{"formula": "Rh₈PdPt", "sg": "P4/m, no. 83", "xc": "r²SCAN", "lowest optical phonon at the zone centre (negative if imaginary) [cm⁻¹]": 127.4}
{"formula": "KB₂NbO₆", "sg": "R3̄, no. 148", "xc": "r2SCAN+D3(BJ)-ATM", "lowest optical phonon at the zone centre (negative if imaginary) [cm⁻¹]": 120.3, "mean electronic relative permittivity": 3.452, "long-wavelength refractive index (mean over directions)": 1.858, "birefringence (extraordinary less ordinary index)": -0.321}
{"formula": "HfRu₃N₄", "sg": "Pm3̄m, no. 221", "xc": "GGA-PBEsol", "lowest optical phonon at the zone centre (negative if imaginary) [cm⁻¹]": -404.4}
{"formula": "CsGeSbBr6", "sg": "P312", "xc": "PET-OMAD-S (machine-learned potential)", "lowest optical phonon at the zone centre (negative if imaginary) [cm⁻¹]": 19.00}
{"formula": "hcp Ir", "sg": "P6₃/mmc, no. 194", "case": "+2.4% (112̄0) biaxial strain", "xc": "GGA-PBEsol", "lowest optical phonon at the zone centre (negative if imaginary) [cm⁻¹]": 111.8}
{"formula": "Ga₃NAs₂", "sg": "P3m1, no. 156", "case": "+2.4% (101̄0) biaxial strain", "xc": "GGA-PBEsol", "lowest optical phonon at the zone centre (negative if imaginary) [cm⁻¹]": 55.78}
{"formula": "La₂InGaO₆", "sg": "R3̄, no. 148", "xc": "HSE06", "lowest optical phonon at the zone centre (negative if imaginary) [cm⁻¹]": 41.99}
{"formula": "CdHgZn₂Te₄", "sg": "P3m1, no. 156", "xc": "PET-OMAD-S+D3(BJ) (machine-learned potential)", "lowest optical phonon at the zone centre (negative if imaginary) [cm⁻¹]": 18.21}
{"formula": "Zr₂Si", "sg": "I4/mcm, no. 140", "case": "-0.8% (001) biaxial strain", "xc": "HSE06", "lowest optical phonon at the zone centre (negative if imaginary) [cm⁻¹]": 153.4}
{"formula": "Mg₄Sc₄ZnCu", "sg": "Cmmm, no. 65", "xc": "HSE06", "lowest optical phonon at the zone centre (negative if imaginary) [cm⁻¹]": 59.24}
{"formula": "BaAuO4", "sg": "P-1", "xc": "HSE06", "lowest optical phonon at the zone centre (negative if imaginary) [cm⁻¹]": 54.61}
{"formula": "Co4HfNbSi4", "sg": "Cmmm", "case": "+0.8% uniaxial strain along [100]", "xc": "r²SCAN", "lowest optical phonon at the zone centre (negative if imaginary) [cm⁻¹]": 116.7}